Computed values

compound  space group  system  experiment  method  computed band gap [eV]
kyanite (Al₂SiO₅)  -  +3% axial strain along [010] at fixed cross-section  unstrained Al2SiO5 (kyanite, P-1): band gap 9.4 eV (300 K, normal-incidence specular reflectance)  GW (G₀W₀@HSE06)  8.9
hexagonal SnMn₃  P6₃/mmc, no. 194  2 GPa  -  HSE06 hybrid DFT  0.0
SnV2S5Te  P3m1  +1.5% biaxial strain in the (0001) plane, other dimensions held  -  HSE06+D3(BJ)  0.0
Li2CN2  I4/mmm  +1% biaxial strain in the (001) plane  -  optB88-vdW  3.6